formula, system, theory, remark, result
Si-H scission by F⁻(aq) (SiGe model cluster: Si(GeH3)(SiH3)(OH)-H), "microsolvated by 3 extra waters, 1 mol/L etchant, associative route", ωB97M-V/SMD//B3LYP-D4, this method missed its lab check, "electronic energy change on forming the reactant complex from the isolated reactants -48.5 kJ mol⁻¹; ΔE‡_el (separated reactants → TS1, Si-F bond formation) -33.3 kJ mol⁻¹; electronic energy of intermediate 1 (adduct) referenced to the infinitely separated reactants -46.2 kJ mol⁻¹; E_el(INT2, bond cleaved, new group on the center) − E_el(separated reactants) 24.9 kJ mol⁻¹; E(TS3) − E(separated reactants) for the step with 2 H transfers 36.5 kJ mol⁻¹; ΔE_elec of the product complex vs. separated reactants -83.8 kJ mol⁻¹"
wet-etch step in which OH⁻(aq) cleaves the Si-Si bond of SiH3-SiH3 (cluster model of Si), "microsolvated by 3 extra waters, 1 mol/L etchant, associative route", ωB97M-V/SMD//B3LYP-D4, this method missed its lab check, "electronic energy change on forming the reactant complex from the isolated reactants -16.6 kJ mol⁻¹; ΔE‡_el (separated reactants → TS1, Si-O bond formation) -13.8 kJ mol⁻¹; electronic energy of intermediate 1 (adduct) referenced to the infinitely separated reactants -28.8 kJ mol⁻¹; electronic energy at the second saddle point (breaking Si···Si bond) with the separated reactants taken as zero -17.0 kJ mol⁻¹; E_el(INT2, bond cleaved, new group on the center) − E_el(separated reactants) -24.9 kJ mol⁻¹; third-step (H transfer) transition-state electronic energy relative to the reactants at infinite separation -23.3 kJ mol⁻¹"
aqueous reaction in which the HO2⁻ anion oxidizes the germanium–tin bond of the GeSn model cluster GeH2(OH)-SnH3, "microsolvated by 3 additional waters, 1 mol/L etchant, concerted oxidation", ωB97M-V/SMD//B3LYP-D4, this method missed its lab check, "electronic energy change on forming the reactant complex from the isolated reactants -38.7 kJ mol⁻¹; electronic energy of the transition state relative to the separated reactants (Ge-O forms, Sn-O forms, Ge-Sn breaks, O-O breaks and H transfer) 16.5 kJ/mol; ΔE_elec of the product complex vs. separated reactants -395.7 kJ mol⁻¹"
B–O bond cleavage in B(OH)2-OSi(OH)3 (a borosilicate glass cluster model) by H3PO4 in aqueous solution, "microsolvated by 2 extra waters, 1 mol/L etchant, associative route", ωB97M-V/SMD//B3LYP-D4, this method missed its lab check, "electronic energy change on forming the reactant complex from the isolated reactants -51.5 kJ mol⁻¹; ΔE‡_el (separated reactants → TS1, B-O bond formation) -27.0 kJ mol⁻¹; electronic energy of intermediate 1 (adduct) referenced to the infinitely separated reactants -30.2 kJ mol⁻¹; ΔE_elec of the H-transfer transition state TS2 vs. separated reactants -14.6 kJ mol⁻¹; electronic energy ΔE of intermediate 2 (adduct) referenced to the free reactants -16.6 kJ mol⁻¹; ΔE(TS3, B–O cleavage) relative to isolated reactants -13.9 kJ mol⁻¹"
reaction in water of the NH2O⁻ anion with the silicon nitride model compound SiF3-N(SiH3)2 to break the Si–N bond, "microsolvated by 3 extra waters, 1 mol/L etchant, associative route", ωB97M-V/SMD//B3LYP-D4, this method missed its lab check, "electronic energy change on forming the reactant complex from the isolated reactants 241.9 kJ mol⁻¹; electronic energy of intermediate 1 (adduct) referenced to the infinitely separated reactants -92.8 kJ mol⁻¹; electronic energy of the second transition state relative to the separated reactants (Si-O forms and H transfer) -82.3 kJ/mol; electronic energy ΔE of intermediate 2 (adduct) referenced to the free reactants -158.3 kJ mol⁻¹; ΔE(TS3, Si–N cleavage) relative to isolated reactants -135.7 kJ mol⁻¹; electronic energy of INT3 (adduct) relative to the separated reactants -167.2 kJ mol⁻¹"
attack of H3PO4 in water that splits the Ga–O bond of the anionic gallium silicate model cluster [Ga(OH)3–OSi(OH)3]⁻, "3 extra explicit H2O, [etchant] = 1 M, incoming ligand coordinates to the metal first", ωB97M-V/SMD//B3LYP-D4, "this method missed its lab check; includes the metal's uptake of water; the metal may hold too few waters; forms with a further bridge, which can be much lower, were left out", "electronic energy change on forming the reactant complex from the isolated reactants -108.1 kJ mol⁻¹; ΔE‡_el (separated reactants → TS1, Ga-O bond formation) -85.1 kJ mol⁻¹; E_el(INT1, bond intact, new non-water group on the metal) − E_el(separated reactants) -121.7 kJ mol⁻¹; ΔE_elec of the H-transfer transition state TS2 vs. separated reactants -82.6 kJ mol⁻¹; electronic energy of the second reaction intermediate referenced to the free reactants (before bond cleavage, metal bearing a new non-water ligand) -101.5 kJ mol⁻¹; ΔE_elec of the product complex vs. separated reactants -102.0 kJ mol⁻¹"
Si–H bond-breaking reaction of the model silicon cluster SiH(SiH3)2-H with water in the aqueous phase, "pure water, 3 explicit water molecules added, via the associative pathway", ωB97M-V/SMD//B3LYP-D4, this method missed its lab check, "electronic energy change on forming the reactant complex from the isolated reactants -18.7 kJ mol⁻¹; relative electronic energy of TS1 (Si–O formation and 2 H transfers, separated reactants taken as zero) 78.6 kJ mol⁻¹; electronic energy of INT (adduct) relative to infinitely separated reactants 79.7 kJ mol⁻¹; electronic energy of the second transition state relative to the separated reactants (Si-H breaks and 2 H transfers) 87.6 kJ/mol; ΔE_elec of the product complex vs. separated reactants -45.6 kJ mol⁻¹"
the aqueous cleavage of the Ge-Si bond of GeH2(SiH3)-SiH3 (a cluster model of SiGe) by HO2⁻ (keeping its O-O bond), "3 further explicit waters, etchant at 1 mol/L, direct path with no adduct", ωB97M-V/SMD//B3LYP-D4, this method missed its lab check, "electronic energy change on forming the reactant complex from the isolated reactants -22.8 kJ mol⁻¹; ΔE_el(INT, bond cleaved, new group on the central atom) vs. separated reactants 64.6 kJ mol⁻¹; ΔE_elec of the H-transfer transition state TS2 vs. separated reactants 77.1 kJ mol⁻¹; ΔE_elec of the product complex vs. separated reactants -14.4 kJ mol⁻¹"
aqueous cleavage of the B-N bond of B(NH2)(OH)-NHB(NH2)2 (a cluster model of boron nitride) by HF2⁻, "microsolvated by 3 extra waters, 1 mol/L etchant, associative route", ωB97M-V/SMD//B3LYP-D4, this method missed its lab check, "electronic energy change on forming the reactant complex from the isolated reactants -48.2 kJ mol⁻¹; ΔE‡_el (separated reactants → TS1, B-F bond formation) -24.8 kJ mol⁻¹; electronic energy of intermediate 1 (adduct) referenced to the infinitely separated reactants -86.1 kJ mol⁻¹; ΔE_elec of the H-transfer transition state TS2 vs. separated reactants -22.3 kJ mol⁻¹; electronic energy ΔE of intermediate 2 (adduct) referenced to the free reactants -27.0 kJ mol⁻¹; third-step (H transfer) transition-state electronic energy relative to the reactants at infinite separation -27.4 kJ mol⁻¹"
scission of the silicon–oxygen bond in Si(OH)3-OGe(OH)3 (a molecular model for the oxide of SiGe) by HF in water, "microsolvated by 3 extra waters, 1 mol/L etchant, associative route", ωB97M-V/SMD//B3LYP-D4, this method missed its lab check, "electronic energy change on forming the reactant complex from the isolated reactants -53.2 kJ mol⁻¹; relative electronic energy of TS1 (Si–F formation and H transfer, separated reactants set to zero) -21.4 kJ mol⁻¹; electronic energy of intermediate 1 (adduct) referenced to the infinitely separated reactants -46.7 kJ mol⁻¹; ΔE_elec of the H-transfer transition state TS2 vs. separated reactants -40.1 kJ mol⁻¹; electronic energy ΔE of intermediate 2 (adduct) referenced to the free reactants -54.8 kJ mol⁻¹; ΔE(TS3, Si–O cleavage) relative to isolated reactants -50.1 kJ mol⁻¹"
OH⁻ attack on Si(OSiH3)3–H (molecular model of native silicon oxide) in water with rupture of the Si–H bond, "microsolvated by 3 extra waters, 1 mol/L etchant, associative route", ωB97M-V/SMD//B3LYP-D4, this method missed its lab check, "electronic energy change on forming the reactant complex from the isolated reactants -28.3 kJ mol⁻¹; relative electronic energy of TS1 (Si–O formation and H transfer, separated reactants set to zero) -24.1 kJ mol⁻¹; electronic energy of intermediate 1 (adduct) referenced to the infinitely separated reactants -81.6 kJ mol⁻¹; E_el(TS2, Si–H cleavage) − E_el(separated reactants) -19.1 kJ mol⁻¹; E_el(INT2, bond cleaved, new group on the center) − E_el(separated reactants) -40.1 kJ mol⁻¹; E(TS3) − E(separated reactants) for the step with 2 H transfers -25.2 kJ mol⁻¹"
wet-etch step in which aqueous OH⁻ breaks the Ge-Si bond of the SiGe cluster model GeH2(SiH3)-SiH3, "adduct-free direct pathway, 1 M etchant, 3 added explicit waters", ωB97M-V/SMD//B3LYP-D4, this method missed its lab check, "electronic energy change on forming the reactant complex from the isolated reactants -22.3 kJ mol⁻¹; ΔE_el(INT, bond cleaved, new group on the central atom) vs. separated reactants 50.9 kJ mol⁻¹; ΔE_elec of the H-transfer transition state TS2 vs. separated reactants 73.5 kJ mol⁻¹; ΔE_elec of the product complex vs. separated reactants -19.7 kJ mol⁻¹"
Si–Si bond cleavage in the silicon cluster model Si(SiH3)F2-SiH3 by HF and H3O⁺ in aqueous solution, "with 3 extra water molecules treated explicitly, 1 mol L⁻¹ preassembled etchant, via an associative pathway", ωB97M-V/SMD//B3LYP-D4, this method missed its lab check, "electronic energy change on forming the reactant complex from the isolated reactants -30.5 kJ mol⁻¹; relative electronic energy of TS1 (Si–F formation and H transfer, separated reactants set to zero) -24.8 kJ mol⁻¹; electronic energy of INT (adduct) relative to infinitely separated reactants -31.9 kJ mol⁻¹; electronic energy of the second transition state relative to the separated reactants (Si-Si breaks and H transfer) 38.0 kJ/mol; ΔE_elec of the product complex vs. separated reactants -155.3 kJ mol⁻¹"
the aqueous cleavage of the Si-O bond of Si(C2H5)(OH)2-OSiH3 (a cluster model of a low-k film or a silane's monolayer) by water (helped by H3PO4), "3 further explicit waters, etchant at 1 mol/L, associative path", ωB97M-V/SMD//B3LYP-D4, this method missed its lab check, "electronic energy change on forming the reactant complex from the isolated reactants -45.0 kJ mol⁻¹; ΔE‡_el (separated reactants → TS1, Si-O bond formation) 6.8 kJ mol⁻¹; electronic energy of INT (adduct) relative to infinitely separated reactants 2.0 kJ mol⁻¹; electronic energy of TS2 (Si–O bond cleavage and 2 H transfers) relative to separated reactants 26.7 kJ mol⁻¹; ΔE_elec of the product complex vs. separated reactants -23.3 kJ mol⁻¹"
Si–O bond cleavage by aqueous OH⁻ in the low-k organosilicate cluster model Si(CH3)(OH)2-OSi(OH)3, "microsolvated by 3 extra waters, 1 mol/L etchant, associative route", ωB97M-V/SMD//B3LYP-D4, this method missed its lab check, "electronic energy change on forming the reactant complex from the isolated reactants -111.1 kJ mol⁻¹; relative electronic energy of TS1 (Si–O formation and H transfer, separated reactants set to zero) -49.9 kJ mol⁻¹; electronic energy of INT (adduct) relative to infinitely separated reactants -70.3 kJ mol⁻¹; E_el(TS2, Si–O cleavage) − E_el(separated reactants) -51.9 kJ mol⁻¹; ΔE_elec of the product complex vs. separated reactants -95.9 kJ mol⁻¹"
aqueous hydrolysis of the Si–O bond in the Sn silicate model cluster Si(OH)3-OSn(OH)3 with the assistance of H3PO4, "microsolvated by 3 extra waters, 1 mol/L etchant, associative route", ωB97M-V/SMD//B3LYP-D4, "this method missed its lab check; includes the metal's uptake of water; the metal may hold too few waters; forms with a further bridge, which can be much lower, were left out", "electronic energy change on forming the reactant complex from the isolated reactants -128.2 kJ mol⁻¹; ΔE‡_el (separated reactants → TS1, Si-O bond formation) -79.4 kJ mol⁻¹; electronic energy of intermediate 1 (adduct) referenced to the infinitely separated reactants -82.0 kJ mol⁻¹; ΔE_elec of the H-transfer transition state TS2 vs. separated reactants -69.3 kJ mol⁻¹; electronic energy ΔE of intermediate 2 (adduct) referenced to the free reactants -77.1 kJ mol⁻¹; third-step (H transfer) transition-state electronic energy relative to the reactants at infinite separation -69.3 kJ mol⁻¹"
rupture of the silicon–carbon bond of the low-k organosilicate model compound Si(OH)2F-CH3 by the F⁻ anion in an aqueous medium, "microsolvated by 3 extra waters, 1 mol/L etchant, associative route", ωB97M-V/SMD//B3LYP-D4, this method missed its lab check, "electronic energy change on forming the reactant complex from the isolated reactants -59.6 kJ mol⁻¹; ΔE‡_el (separated reactants → TS1, Si-F bond formation) -40.3 kJ mol⁻¹; electronic energy of INT (adduct) relative to infinitely separated reactants -56.6 kJ mol⁻¹; electronic energy of TS2 (Si–C bond cleavage and 2 H transfers) relative to separated reactants 105.0 kJ mol⁻¹; ΔE_elec of the product complex vs. separated reactants -155.8 kJ mol⁻¹"
the aqueous oxidation of the In-As bond of In(OH)2(H2O)-AsH2 (a cluster model of InAs) by HO2⁻, "3 further explicit waters, etchant at 1 mol/L, multistep oxidation", ωB97M-V/SMD//B3LYP-D4, this method missed its lab check; includes the metal's uptake of water; the metal may hold too few waters, "electronic energy change on forming the reactant complex from the isolated reactants -107.4 kJ mol⁻¹; electronic energy of the intermediate relative to the separated reactants (with the bond whole and no new group other than water on the metal after the oxidant has split) -346.1 kJ/mol; E_el(TS2, In–As cleavage) − E_el(separated reactants) -341.5 kJ mol⁻¹; ΔE_elec of the product complex vs. separated reactants -371.1 kJ mol⁻¹"
the aqueous cleavage of the Ge-Si bond of Ge(SiH3)2F-SiH3 (a cluster model of SiGe) by F⁻, "3 further explicit waters, etchant at 1 mol/L, direct path with no adduct", ωB97M-V/SMD//B3LYP-D4, this method missed its lab check, "electronic energy change on forming the reactant complex from the isolated reactants -39.1 kJ mol⁻¹; electronic energy of the transition state relative to the separated reactants (Ge-F forms, Ge-O forms, Ge-Si breaks and H transfer) 93.4 kJ/mol; ΔE_elec of the product complex vs. separated reactants -60.7 kJ mol⁻¹"
aqueous cleavage of the Si-O bond of Si(OPO(OH)2)(OSiH3)2-OSiH3 (a cluster model of SiO2) by water (helped by H3PO4), "microsolvated by 3 extra waters, 1 mol/L etchant, associative route", ωB97M-V/SMD//B3LYP-D4, this method missed its lab check, "electronic energy change on forming the reactant complex from the isolated reactants -70.2 kJ mol⁻¹; ΔE‡_el (separated reactants → TS1, Si-O bond formation) -41.8 kJ mol⁻¹; electronic energy of intermediate 1 (adduct) referenced to the infinitely separated reactants -44.4 kJ mol⁻¹; electronic energy of the second saddle point (2 H transferred) relative to the separated-reactant asymptote -23.3 kJ mol⁻¹; electronic energy ΔE of intermediate 2 (adduct) referenced to the free reactants -36.6 kJ mol⁻¹; electronic energy of INT3 (adduct) relative to the separated reactants -33.0 kJ mol⁻¹"
the aqueous cleavage of the Si-N bond of Si(NH2)2-NH in the ring Si(NH2)2NH(SiH2NH) (a cluster model of silicon nitride) by OH⁻, "3 further explicit waters, etchant at 1 mol/L, associative path", ωB97M-V/SMD//B3LYP-D4, this method missed its lab check, "electronic energy change on forming the reactant complex from the isolated reactants -34.6 kJ mol⁻¹; relative electronic energy of TS1 (Si–O formation and H transfer, separated reactants set to zero) -14.0 kJ mol⁻¹; electronic energy of INT (adduct) relative to infinitely separated reactants -70.4 kJ mol⁻¹; electronic energy of TS2 (Si-N bond cleavage and H transfer) relative to the separated reactants -51.5 kJ mol⁻¹; ΔE_elec of the product complex vs. separated reactants -163.8 kJ mol⁻¹"
aqueous-phase Si–N bond cleavage by H2O in the silicon nitride model cluster Si(NH2)2F-N(SiH3)2, "pure water, 3 explicit water molecules added, via the associative pathway", ωB97M-V/SMD//B3LYP-D4, this method missed its lab check, "electronic energy change on forming the reactant complex from the isolated reactants -30.9 kJ mol⁻¹; ΔE‡_el (separated reactants → TS1, Si-O bond formation) -19.3 kJ mol⁻¹; electronic energy of intermediate 1 (adduct) referenced to the infinitely separated reactants -22.3 kJ mol⁻¹; electronic energy of the second saddle point (3 H transferred) relative to the separated-reactant asymptote 0.8 kJ mol⁻¹; electronic energy ΔE of intermediate 2 (adduct) referenced to the free reactants -78.9 kJ mol⁻¹; third-step (H transfer) transition-state electronic energy relative to the reactants at infinite separation -28.9 kJ mol⁻¹"
"aqueous SiF3-OSi(OH)3 + F⁻ reaction (Si–O cleavage, SiO2 cluster model)", "microsolvated by 3 extra waters, 1 mol/L etchant, associative route", ωB97M-V/SMD//B3LYP-D4, this method missed its lab check, "electronic energy change on forming the reactant complex from the isolated reactants -65.9 kJ mol⁻¹; electronic energy of intermediate 1 (adduct) referenced to the infinitely separated reactants -126.9 kJ mol⁻¹; relative electronic energy of TS2 (Si–O bond forming, separated reactants = 0) -101.8 kJ mol⁻¹; electronic energy ΔE of intermediate 2 (adduct) referenced to the free reactants -125.8 kJ mol⁻¹; E(TS3) − E(separated reactants) for the step with 3 H transfers -83.3 kJ mol⁻¹; electronic energy of INT3 (adduct) relative to the separated reactants -100.2 kJ mol⁻¹"
aqueous Si–Br bond breaking by H2O with HF as promoter in SiH2(SiH3)–Br (cluster model for Si following halogen-based etching), "microsolvated by 3 extra waters, 1 mol/L etchant, associative route", ωB97M-V/SMD//B3LYP-D4, this method missed its lab check, electronic energy change on forming the reactant complex from the isolated reactants -26.7 kJ mol⁻¹; electronic energy of INT (adduct) relative to infinitely separated reactants -44.6 kJ mol⁻¹; electronic energy of TS2 (Si–Br bond cleavage and 2 H transfers) relative to separated reactants -32.1 kJ mol⁻¹; ΔE_elec of the product complex vs. separated reactants -59.6 kJ mol⁻¹
Ga–O bond cleavage in Ga(OH)2(H2O)-OGa(OH)2(H2O) (Ga2O3 cluster model) by two HF molecules in aqueous solution, "1 M pre-complexed etchant, +3 explicit H2O, new metal-ligand bond forms first", ωB97M-V/SMD//B3LYP-D4, "this method missed its lab check; includes the metal's uptake of water; the metal may hold too few waters; forms with a further bridge, which can be much lower, were left out", "electronic energy change on forming the reactant complex from the isolated reactants -101.0 kJ mol⁻¹; ΔE‡_el (separated reactants → TS1, Ga-F bond formation) -66.8 kJ mol⁻¹; E_el(INT1, bond intact, new non-water group on the metal) − E_el(separated reactants) -131.8 kJ mol⁻¹; relative electronic energy of TS2 (Ga–F bond forming, separated reactants = 0) -106.6 kJ mol⁻¹; electronic energy of the second reaction intermediate referenced to the free reactants (before bond cleavage, metal bearing a new non-water ligand) -165.6 kJ mol⁻¹; ΔE(TS3, Ga–O cleavage) relative to isolated reactants -121.0 kJ mol⁻¹"
Si-Si cleavage reaction between F⁻(aq) and the SiH2(OH)-Si(OH)3 cluster model of silicon, "microsolvated by 3 extra waters, 1 mol/L etchant, associative route", ωB97M-V/SMD//B3LYP-D4, this method missed its lab check, "electronic energy change on forming the reactant complex from the isolated reactants -72.9 kJ mol⁻¹; electronic energy of intermediate 1 (adduct) referenced to the infinitely separated reactants -62.9 kJ mol⁻¹; electronic energy at the second saddle point (breaking Si···Si bond) with the separated reactants taken as zero -9.7 kJ mol⁻¹; E_el(INT2, bond cleaved, new group on the center) − E_el(separated reactants) -19.8 kJ mol⁻¹; E(TS3) − E(separated reactants) for the step with 2 H transfers 2.3 kJ mol⁻¹; ΔE_elec of the product complex vs. separated reactants -190.0 kJ mol⁻¹"
aqueous cleavage of the Ti-N bond of Ti(NH2)3-NHTi(NH2)3 (a cluster model of a nitrogen-rich nitride of Ti) by H2O2 (keeping its O-O bond), "3 extra explicit H2O, [etchant] = 1 M, incoming ligand coordinates to the metal first", ωB97M-V/SMD//B3LYP-D4, "this method missed its lab check; includes the metal's uptake of water; the metal may hold too few waters; forms with a further bridge, which can be much lower, were left out", "electronic energy change on forming the reactant complex from the isolated reactants -457.4 kJ mol⁻¹; relative electronic energy of TS1 (Ti–O formation and H transfer, separated reactants set to zero) -449.7 kJ mol⁻¹; E_el(INT1, bond intact, new non-water group on the metal) − E_el(separated reactants) -484.3 kJ mol⁻¹; ΔE_elec of the H-transfer transition state TS2 vs. separated reactants -463.8 kJ mol⁻¹; electronic energy of the second reaction intermediate referenced to the free reactants (before bond cleavage, metal bearing a new non-water ligand) -512.4 kJ mol⁻¹; ΔE(TS3, Ti–N cleavage) relative to isolated reactants -479.5 kJ mol⁻¹"
the aqueous cleavage of the In-N bond of InCl2(H2O)-NH2 (a cluster model of InN) by HF, "3 further explicit waters, etchant at 1 mol/L, a path on which the metal first binds the new group", ωB97M-V/SMD//B3LYP-D4, this method missed its lab check; includes the metal's uptake of water; the metal may hold too few waters, "electronic energy change on forming the reactant complex from the isolated reactants -104.1 kJ mol⁻¹; ΔE‡_el (separated reactants → TS1, In-F bond formation) -68.3 kJ mol⁻¹; electronic energy of the pre-cleavage intermediate bearing a new non-water ligand on the metal, referenced to the free reactants -110.5 kJ mol⁻¹; E_el(TS2, In–N cleavage) − E_el(separated reactants) -47.0 kJ mol⁻¹; ΔE_elec of the product complex vs. separated reactants -79.2 kJ mol⁻¹"
hydrolysis of the Ge-Ge bond in GeH(GeH3)F-GeH3 (a cluster model of germanium) in aqueous solution, "pure water, 3 explicit water molecules added, via the associative pathway", ωB97M-V/SMD//B3LYP-D4, this method missed its lab check, "electronic energy change on forming the reactant complex from the isolated reactants -27.7 kJ mol⁻¹; electronic energy of intermediate 1 (adduct) referenced to the infinitely separated reactants -29.6 kJ mol⁻¹; electronic energy of the second transition state relative to the separated reactants (Ge-Ge breaks and H transfer) 106.6 kJ/mol; E_el(INT2, bond cleaved, new group on the center) − E_el(separated reactants) 93.6 kJ mol⁻¹; third-step (H transfer) transition-state electronic energy relative to the reactants at infinite separation 94.9 kJ mol⁻¹; ΔE_elec of the product complex vs. separated reactants -24.6 kJ mol⁻¹"
wet-etch step in which aqueous HF2⁻ breaks the Ge-Si bond of the SiGe cluster model GeHF2-SiH3, "microsolvated by 3 extra waters, 1 mol/L etchant, associative route", ωB97M-V/SMD//B3LYP-D4, this method missed its lab check, "electronic energy change on forming the reactant complex from the isolated reactants -35.4 kJ mol⁻¹; electronic energy of intermediate 1 (adduct) referenced to the infinitely separated reactants -58.6 kJ mol⁻¹; electronic energy of the second transition state relative to the separated reactants (Ge-F forms and 2 H transfers) 1.2 kJ/mol; electronic energy ΔE of intermediate 2 (adduct) referenced to the free reactants -6.2 kJ mol⁻¹; ΔE_el(TS3, Ge–Si cleavage + H transfer) vs. separated reactants 83.2 kJ mol⁻¹; ΔE_elec of the product complex vs. separated reactants -74.8 kJ mol⁻¹"
the aqueous cleavage of the Si-C bond of Si(NH2)3-CH2SiH3 (a cluster model of SiCN) by HF2⁻, "3 further explicit waters, etchant at 1 mol/L, associative path", ωB97M-V/SMD//B3LYP-D4, this method missed its lab check, "electronic energy change on forming the reactant complex from the isolated reactants -53.3 kJ mol⁻¹; ΔE‡_el (separated reactants → TS1, Si-F bond formation) -42.4 kJ mol⁻¹; electronic energy of intermediate 1 (adduct) referenced to the infinitely separated reactants -105.9 kJ mol⁻¹; electronic energy of the second transition state relative to the separated reactants (Si-O forms and H transfer) -22.5 kJ/mol; electronic energy ΔE of intermediate 2 (adduct) referenced to the free reactants -106.4 kJ mol⁻¹; ΔE_el(TS3, Si–C cleavage + H transfer) vs. separated reactants 14.4 kJ mol⁻¹"
HF2⁻-induced Si–O scission of Si(NHSiH3)2(OH)-OSiH3 (SiON cluster model) in water, "microsolvated by 3 extra waters, 1 mol/L etchant, associative route", ωB97M-V/SMD//B3LYP-D4, this method missed its lab check, "electronic energy change on forming the reactant complex from the isolated reactants -49.6 kJ mol⁻¹; ΔE‡_el (separated reactants → TS1, Si-F bond formation) -30.4 kJ mol⁻¹; electronic energy of INT (adduct) relative to infinitely separated reactants -53.2 kJ mol⁻¹; electronic energy of TS2 (Si-O bond cleavage and H transfer) relative to the separated reactants -31.8 kJ mol⁻¹; ΔE_elec of the product complex vs. separated reactants -75.7 kJ mol⁻¹"